## Hf2Ta3Ge4 (P21/c), neutral germanium-on-tantalum antisite defect (14-fold site), 36-atom cell, from the pure elements
DFT-PBEsol results
defect formation energy: 3.59 eV

## La2Pd4Ge3Si (P-4m2), neutral lanthanum-site vacancy, 30-atom cell, from the pure elements
r2SCAN+SOC results
remark: doubtful: it includes the strain energy of another functional's geometry
defect formation energy: 4.65 eV